Simulation summary

We ran PBE+D3(BJ) on Nb1 S2 Se2 W1 [P3m1] and found that its elastic stiffness constant C$_{33}$ is 70.16 GPa, its elastic stiffness constant C$_{44}$ is 11.77 GPa and its Poisson's ratio ν$_{H}$ in the Hill approximation is 0.259.

We ran optB88-vdW on ordered W$_{0.5}$Mo$_{0.5}$Te$_{2}$ [P-6m2] and found that its elastic stiffness constant C$_{33}$ is 40.49 GPa, its elastic stiffness constant C$_{44}$ is 13.48 GPa and its Poisson's ratio ν$_{H}$ in the Hill approximation is 0.226.

When B2NP [P-6m2] is calculated with rVV10, the elastic stiffness constant C$_{33}$ is 33.41 GPa and the elastic stiffness constant C$_{44}$ is 7.94 GPa.

When ordered AlP$_{0.5}$As$_{0.5}$ [P3m1] is calculated with LDA, the elastic stiffness constant C$_{33}$ is 165.0 GPa, the elastic stiffness constant C$_{44}$ is 34.13 GPa, the Poisson's ratio ν$_{H}$ in the Hill approximation is 0.280, the calculated Vickers hardness (empirical relation) is 6.377 GPa, the v$_{L}$ (polycrystal) is 6.661 km/s and the polycrystalline shear wave velocity is 3.680 km/s.

When MoSn2 [P6222] is calculated with r²SCAN, the elastic stiffness constant C$_{33}$ is 272.6 GPa, the elastic stiffness constant C$_{44}$ is 77.32 GPa, the Poisson's ratio ν$_{H}$ in the Hill approximation is 0.252, the v$_{L}$ (polycrystal) is 5.067 km/s, the polycrystalline shear wave velocity is 2.918 km/s and the Θ$_{D}$ (elastic) is 358.6 K.

We ran PBEsol on Ge7C [P3m1] and found that its elastic stiffness constant C$_{33}$ is 189.0 GPa and its elastic stiffness constant C$_{44}$ is 45.25 GPa.

When O4 Si1 Ti1 [P-42$_{1}$m] (on the lattice of GeSiO4) is calculated with PBE, the elastic stiffness constant C$_{33}$ is 630.0 GPa and the elastic stiffness constant C$_{44}$ is 162.3 GPa.

We ran PBE on NaBeAs (sodium beryllium arsenide) [P6$_{3}$/mmc] and found that its elastic stiffness constant C$_{33}$ is 53.65 GPa, its elastic stiffness constant C$_{44}$ is 16.70 GPa, its Poisson's ratio ν$_{H}$ in the Hill approximation is 0.204, its v$_{L}$ (polycrystal) is 5.350 km/s, its polycrystalline shear wave velocity is 3.263 km/s and its Θ$_{D}$ (elastic) is 401.2 K.

When ordered ScGa$_{0.5}$Al$_{0.5}$O$_{3}$ [R3] (on the lattice of Sc2InAlO6) is calculated with PBE, the elastic stiffness constant C$_{33}$ is 168.3 GPa, the elastic stiffness constant C$_{44}$ is 38.94 GPa, the Poisson's ratio ν$_{H}$ in the Hill approximation is 0.283, the v$_{L}$ (polycrystal) is 6.454 km/s, the polycrystalline shear wave velocity is 3.550 km/s and the Θ$_{D}$ (elastic) is 523.7 K.

When ordered In$_{0.5}$Ga$_{0.5}$CuO$_{2}$ [P-3m1] is calculated with PBEsol, the elastic stiffness constant C$_{33}$ is 414.6 GPa, the elastic stiffness constant C$_{44}$ is 22.61 GPa, the Poisson's ratio ν$_{H}$ in the Hill approximation is 0.364, the v$_{L}$ (polycrystal) is 5.676 km/s, the polycrystalline shear wave velocity is 2.624 km/s and the Θ$_{D}$ (elastic) is 381.2 K.

When C3 Ge1 [P-4m2] is calculated with PBE, the elastic stiffness constant C$_{33}$ is 599.2 GPa, the elastic stiffness constant C$_{44}$ is 252.7 GPa, the Poisson's ratio ν$_{H}$ in the Hill approximation is 0.153, the calculated Vickers hardness (empirical relation) is 34.11 GPa, the v$_{L}$ (polycrystal) is 10.32 km/s and the polycrystalline shear wave velocity is 6.604 km/s.

When InAlO$_{3}$ (indium aluminum oxide) [R3c] is calculated with PBE, the elastic stiffness constant C$_{33}$ is 239.8 GPa and the elastic stiffness constant C$_{44}$ is 85.65 GPa.

We ran r²SCAN on ordered Ge$_{0.25}$Si$_{0.75}$ [P3m1] and found that its elastic stiffness constant C$_{33}$ is 216.8 GPa, its elastic stiffness constant C$_{44}$ is 52.19 GPa, its Poisson's ratio ν$_{H}$ in the Hill approximation is 0.208, its calculated Vickers hardness (empirical relation) is 9.980 GPa, its v$_{L}$ (polycrystal) is 7.546 km/s and its polycrystalline shear wave velocity is 4.582 km/s.

When ordered Ge$_{0.25}$Si$_{0.75}$C [P3m1] (on the lattice of SnSi3C4) is calculated with GFN1-xTB (tight binding), the elastic stiffness constant C$_{33}$ is 395.7 GPa and the elastic stiffness constant C$_{44}$ is 106.3 GPa.

We ran PBEsol on La2Sb [I4/mmm] and found that its elastic stiffness constant C$_{33}$ is 116.3 GPa, its elastic stiffness constant C$_{44}$ is 25.65 GPa, its Poisson's ratio ν$_{H}$ in the Hill approximation is 0.270, its v$_{L}$ (polycrystal) is 3.736 km/s, its polycrystalline shear wave velocity is 2.097 km/s and its Θ$_{D}$ (elastic) is 220.4 K.

When ordered CsBr$_{0.5}$I$_{0.5}$ [P4/mmm] is calculated with PBE, the elastic stiffness constant C$_{33}$ is 20.93 GPa and the elastic stiffness constant C$_{44}$ is 2.73 GPa.